compound & space group & theory & result \\
\hline
Ni2ScP2 & P-3m1 & PET-OMat-S (machine-learned potential) & E_form -0.91 eV atom⁻¹ \\
Cs2SF4Cl2 & I4/m & PBEsol & mean atomic volume 27.4 A^3/atom \\